Simulation summary

r2SCAN gives Ba2ZnCuP2 (P-6m2, #187) a resistivity times mean free path, ρλ (mean over directions) of 30.19 10⁻¹⁶ Ω m², a resistivity times mean free path, ρλ (in the basal plane) of 22.12 10⁻¹⁶ Ω m² and a resistivity times mean free path, ρλ (along c) of 111.7 10⁻¹⁶ Ω m².
r2SCAN predicts that LaPdAs2 (R-3m, #166) (remark: doubtful: it relaxed to a cell whose proportions differ from the given one's by over 8%) has a resistivity times mean free path, ρλ (mean over directions) of 11.82 10⁻¹⁶ Ω m², a resistivity times mean free path, ρλ (in the basal plane) of 10.47 10⁻¹⁶ Ω m², a resistivity times mean free path, ρλ (along c) of 15.96 10⁻¹⁶ Ω m², a Poisson's ratio (Hill average) of 0.448, a longitudinal speed of sound in a polycrystal of 3.718 km/s and a transverse speed of sound in a polycrystal of 1.141 km/s.
PBEsol predicts that LaAgPdIn (R3m, #160) has a resistivity times mean free path, ρλ (mean over directions) of 12.10 10⁻¹⁶ Ω m², a resistivity times mean free path, ρλ (in the basal plane) of 10.29 10⁻¹⁶ Ω m², a resistivity times mean free path, ρλ (along c) of 18.67 10⁻¹⁶ Ω m², a Poisson's ratio (Hill average) of 0.335, a longitudinal speed of sound in a polycrystal of 3.460 km/s and a transverse speed of sound in a polycrystal of 1.724 km/s.
PBEsol predicts that Cu2NiSn (P4/mmm, #123) has a resistivity times mean free path, ρλ (mean over directions) of 7.725 10⁻¹⁶ Ω m², a resistivity times mean free path, ρλ (in the basal plane) of 7.370 10⁻¹⁶ Ω m², a resistivity times mean free path, ρλ (along c) of 8.550 10⁻¹⁶ Ω m², a Poisson's ratio (Hill average) of 0.341, a longitudinal speed of sound in a polycrystal of 4.866 km/s and a transverse speed of sound in a polycrystal of 2.393 km/s.
PBEsol gives CaCdLaAg (P4mm) a resistivity times mean free path, ρλ (mean over directions) of 15.39 10⁻¹⁶ Ω m², a resistivity times mean free path, ρλ (in the basal plane) of 12.20 10⁻¹⁶ Ω m², a resistivity times mean free path, ρλ (along c) of 32.33 10⁻¹⁶ Ω m², a Poisson's ratio (Hill average) of 0.305, a longitudinal speed of sound in a polycrystal of 3.341 km/s and a transverse speed of sound in a polycrystal of 1.770 km/s.
PBEsol predicts that V2ZnN (R-3m, #166) has a resistivity times mean free path, ρλ (mean over directions) of 11.42 10⁻¹⁶ Ω m², a resistivity times mean free path, ρλ (in the basal plane) of 13.06 10⁻¹⁶ Ω m², a resistivity times mean free path, ρλ (along c) of 9.128 10⁻¹⁶ Ω m², a Poisson's ratio (Hill average) of 0.246, a longitudinal speed of sound in a polycrystal of 7.086 km/s and a transverse speed of sound in a polycrystal of 4.114 km/s.
PBEsol gives LaPtCuGa (R3m, #160) a resistivity times mean free path, ρλ (mean over directions) of 13.05 10⁻¹⁶ Ω m², a resistivity times mean free path, ρλ (in the basal plane) of 10.48 10⁻¹⁶ Ω m², a resistivity times mean free path, ρλ (along c) of 25.57 10⁻¹⁶ Ω m², a Poisson's ratio (Hill average) of 0.354, a longitudinal speed of sound in a polycrystal of 3.630 km/s and a transverse speed of sound in a polycrystal of 1.725 km/s.
PBEsol predicts that NbSiAs (P4/nmm, #129) (biaxially strained by -3% in the (110) plane) (remark: doubtful) has a resistivity times mean free path, ρλ (mean over directions) of 40.17 10⁻¹⁶ Ω m².
PBEsol predicts that ScPd2Au (P4/mmm, #123) has a resistivity times mean free path, ρλ (mean over directions) of 42.03 10⁻¹⁶ Ω m², a resistivity times mean free path, ρλ (in the basal plane) of 43.32 10⁻¹⁶ Ω m², a resistivity times mean free path, ρλ (along c) of 39.69 10⁻¹⁶ Ω m², a Poisson's ratio (Hill average) of 0.309, a longitudinal speed of sound in a polycrystal of 4.741 km/s and a transverse speed of sound in a polycrystal of 2.494 km/s.
PBEsol gives HfVAl2 (P4/mmm, #123) a resistivity times mean free path, ρλ (mean over directions) of 11.36 10⁻¹⁶ Ω m², a resistivity times mean free path, ρλ (in the basal plane) of 11.17 10⁻¹⁶ Ω m², a resistivity times mean free path, ρλ (along c) of 11.74 10⁻¹⁶ Ω m², a Poisson's ratio (Hill average) of 0.264, a longitudinal speed of sound in a polycrystal of 5.582 km/s and a transverse speed of sound in a polycrystal of 3.163 km/s.
PBEsol gives MoRu2Ni (P-6m2) a resistivity times mean free path, ρλ (mean over directions) of 5.704 10⁻¹⁶ Ω m², a resistivity times mean free path, ρλ (in the basal plane) of 5.430 10⁻¹⁶ Ω m², a resistivity times mean free path, ρλ (along c) of 6.345 10⁻¹⁶ Ω m², a Poisson's ratio (Hill average) of 0.315, a longitudinal speed of sound in a polycrystal of 6.313 km/s and a transverse speed of sound in a polycrystal of 3.281 km/s.
PBEsol predicts that Ta2AuMg (P4/mmm, #123) has a resistivity times mean free path, ρλ (mean over directions) of 9.042 10⁻¹⁶ Ω m², a resistivity times mean free path, ρλ (in the basal plane) of 7.176 10⁻¹⁶ Ω m², a resistivity times mean free path, ρλ (along c) of 18.84 10⁻¹⁶ Ω m², a Poisson's ratio (Hill average) of 0.364, a longitudinal speed of sound in a polycrystal of 3.757 km/s and a transverse speed of sound in a polycrystal of 1.737 km/s.